formula; case; functional; remark; log10 of the rate of crossing the barrier in s⁻¹ (from the gas at 1 Torr, per free site, 25 °C); log10 of the rate of crossing the barrier in s⁻¹ (from the gas at 1 Torr, per free site, 250 °C); log10 of the rate of crossing the barrier in s⁻¹ (from the gas at 1 Torr, per free site, 600 °C); log10 of the rate constant of crossing the barrier in s⁻¹ (from the adsorbed state, 25 °C); log10 of the rate constant of crossing the barrier in s⁻¹ (from the adsorbed state, 250 °C); log10 of the rate constant of crossing the barrier in s⁻¹ (from the adsorbed state, 600 °C)
α-cristobalite SiO2(101) with 4.9 × 10¹⁴ NH2 cm⁻²; "etch step (*O)2SiF2 + HF(g) → (*O)SiF3 + *OH (HF breaking the Si-O back bond, with a neighbouring group of the surface as the proton's relay; once the site has reacted with 1 HF), 1.63 nm² surface cell"; transition-state theory on HSE06-D3(BJ)//r2SCAN+rVV10 with a CCSD(T) cluster correction; "r2SCAN+rVV10 missed its lab check on barriers; the surface is metastable, as it has a lower form"; -3.3; -1.1; 0.0; -1.5; 4.1; 7.1